Calculated properties

crystal	space group	case	theory	remark	electron band mass [m₀]
trigonal ordered GaTe0.25Se0.25S0.5	P3m1	-	r2SCAN+D3(BJ)	-	0.17
orthorhombic In1 N3 Sc2	Cmcm	-	PBEsol	-	0.53
cubic F3 In1	Pm-3m	under biaxial strain of -1.2% in the (001) plane	r²SCAN	-	0.44
monoclinic ordered Mg0.5Zn0.5FeF5	C2	-	r²SCAN	not the ground state; doubtful	5.36
trigonal ordered Sn0.125Si0.875C	P3m1	-	GFN1-xTB (tight binding)	-	0.74
LiNaIn2Se4	I-4	-	PBE	-	0.21
rhombohedral Mn1 O3 Zr1	R-3	+1.6% [1-100] uniaxial strain, lateral dimensions fixed	PBEsol	doubtful	2.39
trigonal ordered In0.25Al0.75P	P3m1	under biaxial strain of +1% in the (11-20) plane	PBEsol	-	0.41
monoclinic B3 In2 N3 P2	Cm	external pressure of 5 GPa	r²SCAN	-	0.51
hexagonal ordered W0.5Mo0.5Te2	P-6m2	-	GLLB-SC	-	0.42
rhombohedral Al1 O3 Sc1	R3c	-	RPBE	doubtful	2.73
hexagonal C2 Ga1 Nb1	P6_3mc	under biaxial strain of +1.5% in the (11-20) plane	WC	doubtful: the gap is so narrow that the bands may be inverted	0.33